First-principles data

Calculations on Ge<sub>2</sub>Mn<sub>2</sub>Th (I4/mmm) (double counting: fixed, kelvin: 600) with PBEsol+DMFT at 600 K with a fixed double counting, paramagnetic yield a paramagnet's gap by DMFT of 0.0 eV, a paramagnet's largest lasting local moment along one axis by DMFT of 3.1 μB and a largest instantaneous local moment along one axis by DMFT of 3.34 μB.

Calculations on Co<sub>3</sub>Li<sub>2</sub>O<sub>6</sub> (C2/m) (double counting: fixed, kelvin: 600) with PBEsol+DMFT at 600 K with a fixed double counting, paramagnetic yield a paramagnet's gap by DMFT of 0.0 eV, a mass enhancement by DMFT of 1.5, an electronic heat capacity coefficient γ by DMFT, per formula unit of 35.0 mJ/(mol K²), a paramagnet's largest lasting local moment along one axis by DMFT of 0.3 μB and a largest instantaneous local moment along one axis by DMFT of 1.24 μB.